monoclinic ZrO2, Ca–N defect pair (CaZr–NO), charge +2, spin 1/2, on the O site with 3 Zr at a mean 2.09 Å, about C1 symmetry, nucleus: Zr with 7 O at 2.03 to 2.27 Å and 1 N at 2.58 Å, 2.58 Å from the atom with the most spin / HSE06 hybrid DFT (remark: the isotropic part lacks core polarization) / anisotropic component (A∥ − A_iso)/2 of the ⁹¹Zr hyperfine tensor -1.27 MHz